| formula | space group | system | method | ⁶⁹Ga quadrupole coupling constant [MHz] | EFG asymmetry parameter η | site spin magnetisation (Voronoi-cell integration) [electrons] | PAW-sphere s spin population of the atom [electrons] | p-orbital spin population in the atom's PAW sphere [electrons] |
|---|---|---|---|---|---|---|---|---|
| wurtzite GaN | P63mc, no. 186 | palladium-on-gallium substitution (Pd_Ga), charge +1, spin 1, about C3v symmetry, nucleus: Ga with 4 N at 1.93 to 2.00 Å, 3.23 Å from the atom with the most spin, mean of 3 alike | HSE | 17.5 | 0.38 | 0.004 | 0.001 | 0.004 |